First-principles data

Compound  Case  Theory  Remark  Result
clean molybdenum (110) surface  reaction Mo(NMe2)4 → Mo(NMe2)3* + NMe2* (Mo(NMe2)4 = tetrakis(dimethylamido)molybdenum) at a full inhibitor layer of bis(dimethylamino)dimethylsilane (bound by SiMe2(NMe2)2 → SiC6H17N2* + ½ H2; 2.0 per nm²), 1.54 nm² supercell  r2SCAN+rVV10  an unconfirmed saddle; its electronic state is in doubt; the inhibitors move aside, over an unknown barrier  shorter of the two reacting Mo-N distances at the TS 2.11 Å; TS Mo···N distance, longer reacting contact 3.18 Å
amorphous Si3N4 with 4.3 NH2 and 4.3 NH per nm²  reaction [C5H7O2]* + HfCp(NMe2)3 → NMe2* + [C5H7O2]Hf(C5H5)(NMe2)2 (HfCp(NMe2)3 = (cyclopentadienyl)tris(dimethylamido)hafnium) at a full inhibitor layer of acetylacetone (enol) (bound by Hacac + NH2* → C5H7O2* + NH3; 3.4 per nm²), 1.16 nm² cell  HSE06-D3(BJ)//r2SCAN+rVV10  not checked against measurements; a structure isn't fully relaxed; from a constrained structure, not a true saddle; its edge-sharing tetrahedra may be unusually reactive; one patch of a glass that a learned potential made; other bonds change too; the slab has a lower form  ΔE‡ relative to the separated reactants 4.83 eV; activation energy E_a referenced to the adsorbed state 5.44 eV
NO adsorbate layer on the mixed Ni–Si termination of NiSi(010) (axis convention b < a < c)  surface cell area 1.16 nm²  harmonic free energies on rev-vdW-DF2  not checked against measurements; rough, and ignores reactions  θ_eq at 300 °C and 10 Pa NO 5.2 per nm²; θ_eq at 400 °C and 10 Pa NO 4.3 per nm²
amorphous HfO2 with 6.7 OH/nm²  H2O adsorbed on a full inhibitor layer of butylphosphonic acid (bound by BuPO3H2 + OH* → PC4H10O3* + H2O; 3.3 per nm²), 1.19 nm² supercell  rev-vdW-DF2//r2SCAN+rVV10  r2SCAN+rVV10 missed its lab check on layers' densities and losses; includes a rearrangement of the surface; one patch of a glass that a learned potential made  adsorption energy for molecular (undissociated) adsorption, negative if favourable -0.72 eV
the reaction AlCl* → Al* + Cl* on Al/Sc-terminated Al3Sc(111)  -  harmonic transition-state theory on RPBE//rev-vdW-DF2  -  log10 of the forward rate constant in s⁻¹ at 200 °C 7.3; log10 of the forward rate constant in s⁻¹ at 300 °C 8.2; log10 of the forward rate constant in s⁻¹ at 400 °C 8.9; 300 °C reverse rate constant per site at unit coverages, log10(k/s⁻¹) 10.6; log10 of the reactive sticking probability at 300 °C 0.0
V_O defect in amorphous In-Ga oxide, In/Ga = 3/1  180-atom model no. 6  DD-PBE0 + transition-state theory with r2SCAN prefactors  a learned potential made the glass; not checked against measurements; corrected for the glass's own relaxation  E_a of defect diffusion in charge state +2, 100–400 °C 1.29 eV; Arrhenius pre-exponential of the diffusivity as log10(D_0 in cm²/s), q = +2, T = 100–400 °C -0.7
amorphous InGaZnO4 (cooled at 270 K/ps)  In atom (neighbours O at 2.07, 2.07, 2.07, 2.18 and 2.25 Å; nearest metal Ga at 2.96 Å; 6.23 Å from the defect) at an O vacancy holding one H (charge 0; as H on metal; the missing O was bonded to 2 In and 2 Zn; nearest metals Zn at 1.7 Å, Zn at 1.7 Å, In at 2.7 Å, Ga at 3.0 Å and In at 3.2 Å)  r2SCAN  not checked against measurements; a learned potential made the glass; the structure isn't a minimum in HSE06; it may ionize in a larger cell; this method's Ga and In couplings were 30 to 70% too small in two measured radicals; the isotropic part lacks core polarization; this form is never the stable one in HSE06  isotropic part of the ¹¹⁵In hyperfine tensor 88.4 MHz; principal ¹¹⁵In hyperfine coupling constant of least magnitude 86.1 MHz; ¹¹⁵In hyperfine interaction along the principal axis of second-strongest coupling 86.6 MHz; ¹¹⁵In hyperfine coupling tensor principal component (largest in magnitude) 92.6 MHz
OH-covered wurtzite ZnO(0001) with 5.6 bridging OH groups per nm²  reaction O-ZnEt* + H2O → O-Zn(OH)* + C2H6 (co-reactant's ligand exchange; following O-H* + ZnEt2 → O-ZnEt* + C2H6; the grafted Zn is bonded to one O and one OH of the surface), 1.08 nm² surface cell  r2SCAN+rVV10  the polar slab has an unscreened field  zero-point vibrational contribution to the activation energy out of the adsorbed precursor state -0.13 eV; ZPE contribution to the saddle-point energy relative to the separated reactants 0.02 eV; ZPE correction to the adsorption energy of the unreacted adsorbed state 0.15 eV; ZPE(separated products) − ZPE(separated reactants) 0.13 eV